Simulation summary

ZnTaNbO6 (space group Pbcn)
functional: HSE06, of the electrons alone, at long wavelengths
birefringence δ: 0.076
refraction index: 2.201

Nd2O9Zr3 (space group P-1)
functional: r²SCAN, of the electrons alone, at long wavelengths
birefringence δ: 0.040
refraction index: 2.161

Li5NaS6Zn3 (space group P31m)
functional: r²SCAN, of the electrons alone, at long wavelengths
birefringence δ: 0.076
refraction index: 2.123

AlBCaO4 (space group Ccc2)
functional: r²SCAN, of the electrons alone, at long wavelengths
birefringence δ: 0.045
refraction index: 1.597

ordered Ba0.75Sr0.25ZrO3 (space group P42/nmc)
functional: r²SCAN, of the electrons alone, at long wavelengths
birefringence δ: 0.012
refraction index: 2.105

ZnGa2SnP4 (space group I-4)
functional: r²SCANh, of the electrons alone, at long wavelengths
birefringence δ: 0.002
refraction index: 3.049

BaHfK3Nb6O21Rb3 (space group R3)
functional: r²SCAN, of the electrons alone, at long wavelengths
birefringence δ: 0.075
refraction index: 2.210

Cu3Li2Na3O12Ti4 (space group C2/m)
functional: r²SCAN+U, of the electrons alone, at long wavelengths
birefringence δ: 0.302
refraction index: 2.225

ordered DyAlTe0.5Se2.5 (space group Amm2)
functional: r²SCAN, of the electrons alone, at long wavelengths
birefringence δ: 0.051
refraction index: 3.069

Cu2MgO4Ti (space group C2/m)
functional: r²SCAN+U, of the electrons alone, at long wavelengths
birefringence δ: 0.180
refraction index: 2.396

BaGa2S6Si (space group P1)
functional: r²SCAN, of the electrons alone, at long wavelengths
birefringence δ: 0.061
refraction index: 2.254

B2HfO6Sr (space group R-3)
functional: r²SCAN, of the electrons alone, at long wavelengths
birefringence δ: 0.131
refraction index: 1.770

RbTe2O6 (space group C2/m)
functional: r²SCAN, of the electrons alone, at long wavelengths
birefringence δ: 0.164
refraction index: 2.086

perovskite CaMoO3
functional: HSE06, on the structure from r²SCAN+U, of the electrons alone, at long wavelengths
birefringence δ: 0.146
refraction index: 2.573

CdF5Lu (space group R-3)
functional: PBE0, of the electrons alone, at long wavelengths
birefringence δ: 0.001
refraction index: 1.551

S5SeZr3 (space group P31m)
functional: r²SCAN, of the electrons alone, at long wavelengths
birefringence δ: 0.871
refraction index: 2.915